Computed values

* Ca2ZnGa (space group Fm-3m): DFT-r2SCAN orbital-resolved DOS at EF for Ca 3d (eV⁻¹ per Ca atom) 0.38, orbital-resolved DOS at EF for Zn 3d (eV⁻¹ per Zn atom) 0.008, orbital-resolved DOS at EF for Ga 4s (eV⁻¹ per Ga atom) 0.020, orbital-resolved DOS at EF for Ga 4p (eV⁻¹ per Ga atom) 0.80
* In5Ga4Bi2 (space group C2/m): DFT-r2SCAN absorption cross section per unit volume of a small sphere in water from 400 to 700 nm 8.3 μm²/μm³, absorption cross section per unit volume of a small sphere in water from 700 to 1350 nm 2.4 μm²/μm³
* Bi4NbO8Br (space group Pbcn): DFT-r2SCAN electron DOS mass mde 0.69 mₑ, conduction-band effective DOS at 300 K 1.5e+19 per cm³, energy separation to the next conduction band 0.00 eV, effective hole mass 4.7 mₑ, m*_DOS,h 7.0 mₑ, effective density of states in the valence band at 300 K 4.6e+20 per cm³
* PuBr2 (space group P-3m1): r2SCAN+rVV10 lightness in the CIE L*a*b* color space 40, CIELAB red-green coordinate a* 11, CIELAB yellow-blue coordinate b* 5, chroma in the CIE L*a*b* colour space 12
* Pt5Ge2 (space group P4/mmm): DFT-r2SCAN elastic modulus c11 282 GPa, elastic modulus c12 207 GPa, elastic modulus c13 171 GPa, elastic modulus c33 282 GPa, elastic modulus c44 75.9 GPa, elastic modulus c66 113 GPa
* AgInSn2 (space group R3m): DFT-r2SCAN bandwidth of hyperbolic dispersion 0.00 eV, mean interband ε″ (800–2500 nm) 54
* Ta3W3Mo2 (space group Immm): DFT-r2SCAN optical reflectivity R at 450 nm 55 %, optical reflectivity R at 550 nm 56 %, optical reflectivity R at 633 nm 59 %, optical reflectivity R at 650 nm 60 %
* Na4ZnPd3O8 (space group C2/m): r2SCAN shifted to the HSE06 gap refractive index n (λ → ∞) 2.43, clamped-ion dielectric permittivity ε(∞) 5.91, n at 589 nm 2.85, zero-frequency electronic birefringence Δn(0) 0.476, refractive-index anisotropy at 589 nm 1.026, photon energy at which the direct absorption coefficient reaches 1 μm⁻¹ 2.13 eV